Calculated properties

Within DFT (r2SCAN), Ag2HOI (Pnma, no. 62) is found to have a volume of 21.3 Å³ per atom.